DFT results

Compound; Space group; Functional; Calculated excess of the least direct gap over the band gap in mBJ [eV]
InAl3O6; No. 33; mBJ; 0.00
15R-carborundum; -; mBJ; 1.23
AgMgZnAlTe4; No. 82; mBJ; 0.00
KBaNbS4; No. 62; mBJ; 0.00